Compound & Space group & Theory & Total magnetic moment per atom [μB per atom] \\
\hline
Cu1 P1 S3 & C222 & HSEsol & 0.00 \\
F1 N1 Si1 & P213 & r²SCAN & 0.00 \\
BaHf(BO3)2 & C2/c & PBE & 0.00 \\
N2 Na2 O5 & P1 & r²SCAN & 0.00 \\
MnP-type IrSi & - & r²SCAN & 0.00 \\
Na2 Pd1 Te2 & Immm & r2SCAN+rVV10 & 0.00 \\
Ba1 Be4 O5 & C2/m & r²SCAN & 0.00 \\
Ir1 Sc1 Sn1 & P-62m & PBE & 0.00 \\
K2SnF6 & P21/c & r²SCAN & 0.00 \\
Ca2 In1 Pt1 & Fm-3m & r²SCAN & 0.00 \\
Co2 Ga1 Mn4 Si1 & C2 & r²SCAN & 2.08 \\
Sb4Si3O12 & P-43m & PBE & 0.00 \\